When Hg5Pb3S8 (space group P3m1) is calculated with PET-OMat-S (machine-learned potential), the formation energy is -0.21 eV atom⁻¹.

When ordered Hf0.5Ti1.5Sn (space group P3m1) is calculated with rSCAN (remark: doubtful: it includes the strain energy of another functional's geometry), the formation energy is -0.33 eV atom⁻¹.